Nb5WCo4 (space group P4/mmm) by HISS → volume 14.4 Å³/atom
tetragonal Br₁₂Pb₃Rb₄Sn (space group I4/m, #87) by HSE06 → volume 39.5 Å³/atom